Simulation summary

Compound & Symmetry & System & Method & Result & lab value \\
\hline
tetragonal ZnIn2Te4 & I-4 & biaxial ε_∥ = +1%, (001) plane & GLLB-SC & calculated band gap 1.70 eV & unstrained ZnIn2Te4 (I-4): band gap 1.4 eV (indirect, photoconductivity) \\
CoNi2Cu & C2/m & +2% biaxial strain in the (001) plane, other dimensions held & GGA-PBEsol & net magnetization 0.69 μB per atom & - \\
NiAs-type MgSe & - & - & HSE06@PBE & calculated band gap 3.39 eV & MgSe (zincblende, F-43m): band gap 4.0 eV \\
InGaPAs & Cm & - & PET-MAD-S 1.6 (machine-learned potential) & mean atomic volume 24.2 Å^3/atom & - \\
orthorhombic Mg2ScTa & Pmm2 & - & GGA-PBEsol & N(E) within ~0.2 eV of E_F 0.966 states/eV per atom & - \\
K2MnF4 & I4/mmm & -0.5% biaxial strain in the (001) plane & GGA-PBEsol & mean atomic volume 16.1 Å^3/atom & - \\
trigonal TaNbCN & P3m1 & uniaxial [0001] strain of +1.2% & PW91 & N(E) within ~0.2 eV of E_F 0.525 states/eV per atom; average electron speed at the Fermi level 3.698 10⁵ m/s & - \\
CaZnCl4 & - & 2D slab, isotropic in-plane strain of +0.75% & PBE+D4 & ionization energy 8.08 eV & - \\
rhombohedral Fe3PtNi4 & R-3m & biaxial ε_∥ = +2.25%, (0001) plane & GGA-PBEsol & strain component in the direction normal to (0001) -1.263 % & - \\
GeSe & - & sheet, +1% biaxial strain in its plane & DFT-LDA & conduction band minimum below the vacuum level 3.61 eV & - \\
ScGaN2 & P4/mmm & - & r²SCAN & mass per unit volume 5.590 g/cm³; mean nearest-neighbor separation 2.193 Å; lattice constant a 3.102 Å; lattice parameter c 4.406 Å; avg. NN distance at the Ga site (6 neighbors) 2.197 Å & - \\
demicheleite-(Br) (BiSBr) & - & [010] axis strained by +3.6%, remaining dimensions unchanged & r²SCAN+D3(BJ) & E(ε) − E(0) 6.651 meV per atom; tension-positive uniaxial stress 2.170 GPa & - \\